Simulation summary

AsSSbSe<sub>2</sub> (#12)
functional: optB88-vdW
formation enthalpy: -0.23 eV per atom

AgBaMg (#129)
functional: GGA-PBEsol
formation enthalpy: -0.20 eV per atom

HgZn4STe4 (I-4)
functional: GGA-PBEsol
formation enthalpy: -0.41 eV per atom

BaSb (#189)
functional: GGA-PBEsol
formation enthalpy: -1.00 eV per atom

Hf<sub>2</sub>Se<sub>4</sub>TaTe<sub>2</sub> (#156)
functional: r2SCAN+D3(BJ)
formation enthalpy: -1.13 eV per atom

MoNTi (#129)
functional: HSE
formation enthalpy: -1.12 eV per atom

CaNRh (#123)
functional: GGA-PBEsol
formation enthalpy: -0.67 eV per atom

C<sub>4</sub>Ti<sub>2</sub>WZr (#160)
functional: MACE-MPA-0 (machine-learned potential)
formation enthalpy: -0.64 eV per atom

Ag<sub>2</sub>SSe<sub>3</sub>SiZn (#8)
functional: r2SCAN+SOC
remark: doubtful: it includes the strain energy of another functional's geometry
formation enthalpy: -0.47 eV per atom

Al<sub>2</sub>BGaSb<sub>4</sub> (#156)
functional: optB88-vdW
remark: doubtful: it includes the strain energy of another functional's geometry
formation enthalpy: 0.08 eV per atom

AgGe<sub>2</sub>LaRu<sub>2</sub> (#99)
functional: rMS-RPBEl
formation enthalpy: -0.47 eV per atom

CN<sub>4</sub>Si<sub>2</sub> (#41)
functional: r2SCAN+D3(BJ)
remark: doubtful: it includes the strain energy of another functional's geometry
formation enthalpy: -0.81 eV per atom

LiIrTe2 (R-3m)
functional: RPA@r2SCAN
formation enthalpy: -0.49 eV per atom

CuGaNb<sub>4</sub> (#97)
functional: SCAN+rVV10
formation enthalpy: -0.17 eV per atom

Ta2VCo2Ru (C2/m)
functional: GGA-PBEsol
formation enthalpy: -0.30 eV per atom

ordered Hf<sub>0.5</sub>Ti<sub>0.5</sub>B<sub>2</sub> (#191)
functional: PET-OMAD-S (machine-learned potential)
formation enthalpy: -1.08 eV per atom

ScSnY (#129)
functional: r²SCAN
formation enthalpy: -0.78 eV per atom

ordered Sn<sub>0.25</sub>Si<sub>0.625</sub>Ge<sub>0.125</sub> (#6)
functional: DFT-LDA
remark: doubtful: it includes the strain energy of another functional's geometry
formation enthalpy: 0.13 eV per atom

Ga<sub>3</sub>InSe<sub>3</sub>Te (#8)
functional: r2SCAN+rVV10
remark: doubtful: it includes the strain energy of another functional's geometry
formation enthalpy: -0.56 eV per atom

CaInLiSc (#216)
functional: r²SCAN
formation enthalpy: -0.30 eV per atom

Ba<sub>2</sub>GeO<sub>6</sub>Zr (#225)
functional: r²SCAN
formation enthalpy: -3.07 eV per atom

CaKSb (#194)
functional: r²SCAN
formation enthalpy: -0.92 eV per atom

Cr<sub>2</sub>Ir<sub>6</sub>MoZn<sub>3</sub> (#65)
functional: MACE-MPA-0 (machine-learned potential)
formation enthalpy: -0.23 eV per atom

InIrMgZr (#216)
functional: HSE
formation enthalpy: -0.64 eV per atom

Pb2Hg2S3Se (R-3m)
functional: r²SCAN
formation enthalpy: -0.37 eV per atom

AlAs<sub>4</sub>GaMgSn (#82)
functional: r2SCAN+D3(BJ)
formation enthalpy: -0.45 eV per atom

HfPtRh<sub>2</sub> (#123)
functional: r²SCAN
formation enthalpy: -0.96 eV per atom

ZrAu2In (Pmmm)
functional: HSE
formation enthalpy: -0.40 eV per atom

GaInLi<sub>2</sub>S<sub>3</sub>Se (#1)
functional: r2SCAN+D3(BJ)-ATM
remark: doubtful: it includes the strain energy of another functional's geometry
formation enthalpy: -1.18 eV per atom

Ag<sub>2</sub>CsNaTe<sub>2</sub> (#164)
functional: MS-PBEl
formation enthalpy: -0.63 eV per atom

BeMg<sub>4</sub>S<sub>3</sub>Te<sub>2</sub> (#160)
functional: r²SCAN
formation enthalpy: -1.14 eV per atom

CsRbH2 (R3m)
functional: optB88-vdW
formation enthalpy: -0.29 eV per atom